[PBEsol] cubic perovskite cesium cadmium fluoride in Pm-3m, #221, -2.4% equibiaxial strain in (001), other strain components zero: electron effective mass = 0.39 m₀